{"formula": "CuMnSb", "sg": "I4̄m2", "case": "+2.25% (110) biaxial strain", "xc": "GGA-PBE", "magnetic moment [Bohr magnetons per atom]": 0.0}
{"formula": "Hf2WVO8", "sg": "C2/m", "case": "-2% biaxial strain in the (001) plane", "xc": "GGA-PBE", "magnetic moment [Bohr magnetons per atom]": 0.2}
{"formula": "FeCoMnNi", "sg": "P4mm", "case": "at the lattice parameters of FeCoPtNi", "xc": "DFT-LDA", "magnetic moment [Bohr magnetons per atom]": 2.2, "lab value": "unstrained FeCoMnNi (fcc, Fm-3m): saturation moment per atom 0.19 μB (as-cast, not at 0 K)"}
{"formula": "ZnMnTe₂", "sg": "Cm", "xc": "HSE", "magnetic moment [Bohr magnetons per atom]": 0.0}
{"formula": "Mn₃Pt", "sg": "P4̄m2", "case": "-1.5% (001) biaxial strain", "xc": "GGA-PBEsol", "magnetic moment [Bohr magnetons per atom]": 0.0}
{"formula": "Mn₂CoCuSb₂", "sg": "P4̄m2", "case": "-1.5% (100) biaxial strain", "xc": "GGA-PBEsol", "magnetic moment [Bohr magnetons per atom]": 1.3}
{"formula": "Ti₂CrS₂Se₄", "sg": "P3m1", "xc": "GGA-PBE", "magnetic moment [Bohr magnetons per atom]": 0.2}
{"formula": "manganese(II) iodide", "sg": "C2/m", "case": "uniaxial [010] strain of -1.6%", "xc": "SCAN", "magnetic moment [Bohr magnetons per atom]": 0.0}
{"formula": "NaLiMn₃O₇", "sg": "Fmmm", "xc": "r²SCAN", "magnetic moment [Bohr magnetons per atom]": 0.8}
{"formula": "Fe₃Co₂Ni", "sg": "P4/mmm", "case": "[100], [001] shear strain component = +5.4%", "xc": "GGA-PBEsol", "magnetic moment [Bohr magnetons per atom]": 2.0}
{"formula": "MnWSb₂", "sg": "P3̄m1", "xc": "GGA-PBEsol", "remark": "doubtful: it relaxed to a cell whose proportions differ from the given one's by over 8%", "magnetic moment [Bohr magnetons per atom]": 0.0}
{"formula": "Cu₂FeF₄", "sg": "P4₁22", "xc": "PBE+U", "magnetic moment [Bohr magnetons per atom]": 0.0}